Calculations on the dipolar dissociation (DD) channel e⁻ + BiOF → O⁻ + [BiF]⁺ + e⁻ (gas phase) with ωB97M-V//ωB97X-D3(BJ) (remark: not checked against measurements) yield a thermochemical onset at 0 K of 10.34 eV.

With B2GP-PLYP-D3(BJ)//ωB97X-D3(BJ), we obtain for the gas-phase dissociative electron attachment e⁻ + ZrF2(NMe2)2 → ZrF(NMe2)2⁻ + F (remark: not checked against measurements) a thermochemical onset at 0 K of 6.37 eV.

Calculations on the gas-phase ion-pair formation e⁻ + SnHEt → SnEt⁺ + H⁻ + e⁻ with ωB97M-V//ωB97X-D3(BJ) (remark: not checked against measurements) yield a thermochemical onset at 0 K of 8.51 eV.

Calculations on the dipolar dissociation (DD) channel e⁻ + NHCl2 → H⁻ + [NCl2]⁺ + e⁻ (gas phase) with r²SCAN-D4//ωB97X-D3(BJ) (remark: not checked against measurements) yield a thermochemical onset at 0 K of 12.45 eV.

Calculations on the gas-phase dissociative electron attachment e⁻ + AlCl(OtBu) → AlCl + OtBu⁻ with B2GP-PLYP-D3(BJ)//ωB97X-D3(BJ) (remark: not checked against measurements) yield a thermochemical onset at 0 K of 1.18 eV.

Calculations on the gas-phase dissociative ionization e⁻ + GeH(CF3) → Ge(CF3) + H⁺ + 2 e⁻ with B2GP-PLYP-D3(BJ)//ωB97X-D3(BJ) (remark: not checked against measurements) yield a thermochemical onset at 0 K of 16.43 eV.

With r²SCAN-D4//ωB97X-D3(BJ), we obtain for the gas-phase dissociative electron attachment e⁻ + Mo(NtBu)F → MoF⁻ + NtBu (remark: not checked against measurements; a ground state's spin is unsure) a thermochemical onset at 0 K of 4.10 eV.

With ωB97M-V//ωB97X-D3(BJ), we obtain for the gas-phase dissociative electron attachment e⁻ + TiCp(OMe)3 → Ti(OMe)3 + Cp⁻ (remark: not checked against measurements) a thermochemical onset at 0 K of 1.05 eV.

Calculations on the gas-phase EI fragmentation SrCl2 + e⁻ → [SrCl]⁺ + Cl + 2e⁻ with B2GP-PLYP-D3(BJ)//ωB97X-D3(BJ) (remark: not checked against measurements) yield a thermochemical onset at 0 K of 10.38 eV.

With r²SCAN-D4//ωB97X-D3(BJ), we obtain for the gas-phase dissociative electron attachment e⁻ + IrCp(NCMe) → Ir(NCMe) + Cp⁻ (NCMe: acetonitrile) (remark: not checked against measurements) a thermochemical onset at 0 K of 1.82 eV.

Calculations on the dipolar dissociation (DD) channel e⁻ + CHBr2 → H⁻ + [CBr2]⁺ + e⁻ (gas phase) with PBE0-D3(BJ)//ωB97X-D3(BJ) (remark: not checked against measurements) yield a thermochemical onset at 0 K of 11.86 eV.

Calculations on gas-phase negative ion formation via e⁻ + InCl2I → InCl2⁻ + I with CCSD(T)//ωB97X-D3(BJ) (remark: not checked against measurements) yield a thermochemical onset at 0 K of -0.75 eV.